Computed values

HSE03+SOC predicts that the (100) surface of Hf2CN [P4/nmm] (8.0 Å film) (remark: doubtful: it includes the strain energy of another functional's geometry) has a γ_surf of 3.48 J/m2.
EAM (force field) predicts that the (101) face of Au4Cu [I4/mmm] (film thickness 11.3 Å) has a γ_surf of 1.25 J/m2. Experimentally, Cu0.2Au0.8 (alloy) has a mean surface energy of 1.14 J/m² (1123 K).
GGA-PBEsol predicts that the (100) face of RbAgO2 [C2/c] (film thickness 6.5 Å) has a γ_surf of 0.27 J/m2.
r²SCAN+SOC predicts that the (11-20) face of Ta3WC3 [R3m] (film thickness 4.6 Å) (remark: doubtful: it includes the strain energy of another functional's geometry) has a γ_surf of 3.27 J/m2.
GGA-PBEsol gives the (110) face of HfPd4Zn5 [P4/mmm] (film thickness 4.4 Å) a γ_surf of 1.47 J/m2.
rigid-ion Morse (force field) gives the (11-20) face of B8 barium oxide (film thickness 15.0 Å) a γ_surf of 0.97 J/m2.
vdW-DF predicts that the (110) face of Mg2ScZn [P4mm] (film thickness 4.4 Å) (remark: doubtful: it includes the strain energy of another functional's geometry) has a γ_surf of 0.95 J/m2.
vdW-DF gives the (11-20) face of BaLaNO [R3m] (film thickness 5.7 Å) (remark: doubtful: it includes the strain energy of another functional's geometry) a γ_surf of 1.30 J/m2.
PET-MAD-S 1.6 (machine-learned potential) predicts that the (010) face of Pb5HgTe6 [C2/m] (film thickness 6.8 Å) has a γ_surf of 0.50 J/m2.
GGA-PBEsol predicts that the (001) surface of LaCrF6 [Fm-3m] (4.2 Å film) has a γ_surf of 0.65 J/m2.
HSE gives the (311) face of tantalum [Im-3m] (film thickness 4.5 Å) (remark: doubtful: it includes the strain energy of another functional's geometry) a γ_surf of 2.93 J/m2. As measured, Ta (bcc, Im-3m) has a mean surface energy of 2.9 J/m² (value for 0 K).
r²SCAN predicts that the (100) face of MgYAl4 [Immm] (film thickness 11.2 Å) has a γ_surf of 1.16 J/m2.
SevenNet-0 (machine-learned potential) gives the (100) face of CoSn4 [P4/nbm] (film thickness 6.2 Å) a γ_surf of 0.22 J/m2.
r²SCAN predicts that the (10-11) face of Rh3Sn4 [R-3m] (film thickness 3.5 Å) has a γ_surf of 0.97 J/m2.
r²SCAN+SOC gives the (11-20) surface of BaRh2Zn [R3m] (6.6 Å film) a γ_surf of 1.19 J/m2.
r²SCAN+rVV10 gives the (110) surface of Fe3Co3Ni [I4mm] (3.5 Å film) (remark: doubtful: it includes the strain energy of another functional's geometry) a γ_surf of 2.75 J/m2.
PET-MAD-S 1.6 (machine-learned potential) gives the (11-20) face of Be2HgZnTe4 [P3m1] (film thickness 10.4 Å) a γ_surf of 0.18 J/m2.
r²SCAN gives the (110) surface of MoPt2SiGe2 [Pmc21] (9.9 Å film) a γ_surf of 1.77 J/m2.
PET-MAD-S 1.6 (machine-learned potential) gives the (001) face of Mg5In2Sn2 [C2/m] (film thickness 12.4 Å) a γ_surf of 0.65 J/m2.
PET-OMAD-S (machine-learned potential) gives the (110) surface of CaLa2Pd [Pnma] (9.0 Å film) a γ_surf of 0.86 J/m2.
r²SCAN gives the (001) surface of Ni8Te [I4/mmm] (3.6 Å film) a γ_surf of 1.81 J/m2.
HSE gives the (100) face of TaMo [P4/nmm] (film thickness 6.4 Å) (remark: doubtful: it includes the strain energy of another functional's geometry) a γ_surf of 3.58 J/m2.
r²SCAN+rVV10 predicts that the (100) face of V3Co7 [C2/m] (film thickness 18.6 Å) (remark: doubtful: the cells may be in different spin or electronic states, so their differences needn't come from the stated change) has a γ_surf of 3.35 J/m2.
LDA predicts that the (010) face of Hf2NbWC4 [C2/m] (film thickness 7.9 Å) (remark: doubtful: it includes the strain energy of another functional's geometry) has a γ_surf of 3.54 J/m2.
r²SCAN+SOC gives the (100) face of TiAu4 [I4/m] (film thickness 6.5 Å) (remark: doubtful: it includes the strain energy of another functional's geometry) a γ_surf of 1.73 J/m2.
r²SCAN predicts that the (100) face of CdC4N2H4Cl2 [C2/m] (film thickness 5.8 Å) has a γ_surf of 0.08 J/m2.
HSE gives the (010) surface of CoPt3Ni2 [C2/m] (8.0 Å film) (remark: doubtful: it includes the strain energy of another functional's geometry) a γ_surf of 1.91 J/m2.
PET-OMat-S (machine-learned potential) predicts that the (001) surface of PuAs [Fm-3m] (11.5 Å film) has a γ_surf of 0.78 J/m2.
HSE03 predicts that the (100) face of W3Al8 [C2/m] (film thickness 13.4 Å) (remark: doubtful: it includes the strain energy of another functional's geometry) has a γ_surf of 2.57 J/m2.
MACE-MPA-0 (machine-learned potential) gives the (100) face of ScZr2Ni2 [P4/mbm] (film thickness 14.5 Å) a γ_surf of 1.51 J/m2.
SevenNet-l3i5+D3(BJ) (machine-learned potential) predicts that the (110) face of lead dioxide [I4/m] (film thickness 15.9 Å) has a γ_surf of 0.52 J/m2.
HSE gives the (010) face of Pb2Sn2SeTe3 [C2/m] (film thickness 6.7 Å) (remark: doubtful: it includes the strain energy of another functional's geometry) a γ_surf of 0.45 J/m2.